Calculated properties

When S6SeSn4Te (R3m) is calculated with optPBE-vdW, the B_0 is 37 GPa.